formula	symmetry	system	theory	adsorption energy of atomic hydrogen on a surface anion [eV]
brannerite-type magnesium metavanadate	-	(20-1)-oriented surface, on: anion	r2SCAN+U	-0.80
Hf2TaV3O14 (hafnium tantalum vanadium oxide)	No. 148	(10-11)-oriented surface, on: anion, u: V 0	r2SCAN+U with 0 eV on V	-0.19